DFT results

## a single W adatom on two layers of pseudomorphic Ru on Ir(111)
r2SCAN+rVV10 results
remark: the program warned about an electronic state; the added element's arrangement is assumed
minimum adatom–Ru distance at the TS of the lowest-barrier hop: 2.26 Å
transition-state height above the clean surface's topmost atom, for the lowest-barrier hop: 1.65 Å
Bader charge at the transition state for the most favourable hop: 0.46 e
adatom local spin magnetic moment, magnitude, by Hirshfeld analysis at the saddle of the minimum-barrier hop: 0.00 μB